First-principles data

Crystal	System	Theory	Remark	Stable charge across the gap of amorphous In2O3 [e]
complex of an O vacancy and 2 substitutional Al (replacing 2 neighboring Hf) close to the amorphous HfO2/amorphous In2O3 interface	5.4 Å into the a-HfO2 from interface 1	HISS	one site in one model; shallow levels aren't counted; includes a wider rearrangement of the stack	0.00